compound; case; functional; mean bond length from Ge to the ligand's alcohol O [Å]; dav(Ge–O_carboxyl) [angstrom]; mean Ge–O(hydroxido) bond length [angstrom]; ⟨r(Ge–OH2)⟩ [angstrom]; number of H-bonds donated to outer-shell waters; nHB accepted from outer-shell waters
[Ge(C4H4O6)(OH)3(H2O)]- in aqueous media; "octahedral, singlet, ligand bound by 1 alcohol O and 1 carboxyl O, protonated at alcohol O and carboxyl O; ligand, in any protonation state: L-tartrate"; B3LYP-D4/C-PCM with 12 explicit outer waters; 1.891; 1.963; 1.870; 2.011; 3; 6
aqueous [Ge(C2H2O3)(OH)2(H2O)]; "trigonal bipyramidal, singlet, ligand bound by 1 alcohol O and 1 carboxyl O; ligand, in any protonation state: glycolate"; B3LYP-D4/C-PCM with 12 explicit outer waters; 1.815; 1.942; 1.782; 1.979; 4; 4